Simulation summary

Zr3Au5 (P4/mmm) was studied in r2SCAN, where its net magnetic moment equals 0.0 μB/atom.

Within r2SCAN, Ti₅Nb₅V₂ (C2/m) is found to have a net magnetic moment of 0.0 μB/atom.

KPbCoCl₅ (C2/c) was studied in r²SCAN+U+rVV10, where its net magnetic moment equals 0.0 μB/atom.

Within r2SCAN, Co₅Pt₄ (I4/mmm) is found to have a net magnetic moment of 1.3 μB/atom.

AgCuIrF6 (P42nm) was studied in r2SCAN, where its net magnetic moment equals 0.1 μB/atom.

Within r2SCAN, Cu₃Mn₃S₈ (R3̄m) is found to have a net magnetic moment of 0.6 μB/atom.

FeRhSb₄ (P1̄) was studied in r2SCAN, where its net magnetic moment equals 0.0 μB/atom.

Within r²SCAN+U, MgNiNpO₆ (C2/c) is found to have a net magnetic moment of 0.0 μB/atom.

Nb3Ru4Ge (R-3m) was studied in r2SCAN, where its net magnetic moment equals 0.1 μB/atom.

MnRhVO₆ (P3̄1c) was studied in r²SCAN+U, where its net magnetic moment equals 0.0 μB/atom.

Ce5Gd2O13 (R3m) was studied in r2SCAN, where its net magnetic moment equals 0.0 μB/atom.

Within r²SCAN+U, Y2MgVO6 (R-3) is found to have a net magnetic moment of 0.1 μB/atom.